DFT results

FrCdCl3 in Pm-3m, #221; SG4; bulk modulus: 34 GPa
Ti5In in P4/mmm; N12; density of states N(E) averaged over approximately E_F ± 0.2 eV: 1.631 states/eV per atom
Ti3NbC2N2 in P4mm, #99; PBEsol (remark: doubtful); resistivity ρ at 300 K: 22.5 μΩ cm
Co in Pm-3n; PBEsol; density of states N(E) averaged over approximately E_F ± 0.2 eV: 1.160 states/eV per atom; spin polarisation near the Fermi level: -75.19 %; highest spin moment of any atom: 1.746 μ_B [experiment: Co (phase not stated): ordered moment 1.71 μB (for Co, spin moment, 3d plus 4s, neutron diffraction)]
Mo2ZnC in P-6m2; r²SCAN; phonon-limited in-plane resistivity ρ_ab at room temperature: 29.93 μΩ cm; 300 K lattice-scattering resistivity along c: 81.78 μΩ cm; electron-phonon coupling strength λ: 0.446; conduction-electron mean free path at room temperature: 5.021 nm
Ag2HgGeS4 in I-42m, #121; v2-sregTM; electron effective mass m*: 0.10 m0
InGaSe3 in P63/mmc; r²SCAN+D3(BJ); atomic volume: 24.5 A^3/atom
Ni3ZnAl2 in P4/mmm, #123; MACE-MPA-0 (machine-learned potential); bulk modulus: 156 GPa
1T-vanadium(IV) telluride, -4.5% biaxial strain parallel to (0001); r²SCAN+D3(BJ) (remark: without LO-TO splitting); highest-frequency Γ mode without LO–TO splitting: 284 cm⁻¹
TiNi2 in Cmcm, #63, under uniaxial strain of +1% in the [010] direction; r²SCAN+rVV10; strain energy per atom: 0.583 meV per atom; uniaxial stress (tension positive): 1.671 GPa
Sr2GeO4 in I4/mmm, +2% biaxial strain in the (001) plane; PBEsol+D3(BJ)-ATM; calculated lowest direct band-gap energy E_dir: 3.319 eV
AlVO4 in F-43m; PBEsol; formation energy per atom: -2.58 eV atom⁻¹
tricalcium dinitride (Ca3N2) in P-3m1, #164, -2.4% biaxial strain parallel to (10-10); evGW@r²SCAN; calculated lowest direct band-gap energy E_dir: 3.393 eV [experiment: unstrained Ca3N2 (α, anti-bixbyite, Ia-3): band gap 1.55 eV]
HfTaNb7 in Cm, #8; PET-OMat-S (machine-learned potential); polycrystalline transverse sound velocity: 1.392 km/s; Debye temperature Θ_D from the average sound velocity: 177.7 K
Sn2Cd2SSe3 in R3m, #160; r²SCAN; atomic volume: 24.4 A^3/atom
AgLiAl2Se4 in I-4, #82; SOGGA; electron effective mass m*: 0.18 m0
Ga4AlN2As3 in R3m, #160, -0.5% biaxial strain parallel to (0001); r²SCAN; out-of-plane strain normal to (0001): 0.236 %
AlAsSiS in P3m1; PBEsol on HSE06 bands with spin–orbit coupling; isotropically averaged electron mobility μ_e at room temperature: 58.82 cm² V⁻¹ s⁻¹; basal-plane electron mobility at room temperature: 52.23 cm² V⁻¹ s⁻¹; 300 K electron mobility along the crystallographic c-axis: 72.01 cm² V⁻¹ s⁻¹; p-type carrier mobility at room temperature (orientational average): 93.11 cm² V⁻¹ s⁻¹; μ_h (⊥ c, 300 K): 24.11 cm² V⁻¹ s⁻¹
Hf4AgZn in P4/mmm, #123; PBEsol; in-plane ρλ product: 14.76 10⁻¹⁶ Ω m²; ρλ figure of merit for c-axis transport: 26.09 10⁻¹⁶ Ω m²; Poisson's ratio (Voigt–Reuss–Hill average): 0.297; longitudinal wave velocity of the polycrystalline aggregate: 3.950 km/s; polycrystalline transverse sound velocity: 2.123 km/s; Debye temperature Θ_D from the average sound velocity: 262.4 K
Ca2LaSc in P4mm, #99; WC; atomic volume: 34.1 A^3/atom
HfTiCu4Al2 in P-6m2, #187; r²SCAN+SOC; atomic volume: 14.4 A^3/atom
Sr2LaTaO6 in C2/m, #12; r²SCAN; hole eff. mass (directional harmonic avg.): 3.151 m0; largest normal-mode wavenumber at the simulation cell's Brillouin-zone center: 778.7 cm⁻¹
ZnCd4S2Se3 in R3m, #160, -1% biaxial strain parallel to (0001); r²SCAN (remark: without LO-TO splitting); highest-frequency Γ mode without LO–TO splitting: 299 cm⁻¹
ScHfCu4 in P4/mmm, #123; LDA+SOC; density of states N(E) averaged over approximately E_F ± 0.2 eV: 0.451 states/eV per atom
TaRhNiCu in I-4m2, #119; r²SCAN+rVV10; calculated bandgap: 0.00 eV
Sc2AgF8 in C2/m, #12; optB88-vdW; density of states N(E) averaged over approximately E_F ± 0.4 eV: 0.213 states/eV per atom
AlBAs2 in P-4m2, +0.8% uniaxial strain along [001]; r²SCAN; avg. transverse strain ε_T: -0.219 %
Hf2N2S in P-3m1, #164, under uniaxial strain of +0.75% in the [0001] direction; PBEsol; atomic volume: 14.1 A^3/atom
Sr2MgS3 in P-3m1, #164; rev-vdW-DF2; minimum optical phonon frequency ω_min at the Γ point (imaginary modes negative): 91.46 cm⁻¹
Ca2Mg2Au4AlGa in C222, #21, -3% biaxial strain parallel to (010); rev-vdW-DF2 (remark: doubtful); density of states N(E) averaged over approximately E_F ± 0.2 eV: 0.407 states/eV per atom
WRuCoPt in Pmmm, #47; PBEsol; formation energy per atom: -0.13 eV atom⁻¹
indium tribromide (InBr3) in C2/m, #12; rVV10; largest normal-mode wavenumber at the simulation cell's Brillouin-zone center: 189.9 cm⁻¹